Computed values

r2SCAN predicts that a neutral Au-on-Sb antisite in Au4In3Sb (space group I4/mmm) (32-atom cell) (remark: doubtful) has a near-Fermi-level density of states (DOS, window half-width ≈ 0.4 eV) of 0.357 states/eV per atom.

r2SCAN predicts that Ir_{Ge} in chalcopyrite-type zinc germanium phosphide (1 out of 8) (remark: doubtful) has a net magnetic moment of the simulation cell (spin only) of 1 μ_B and a maximum spin magnetic moment on a single atom of 0.270 μ_B.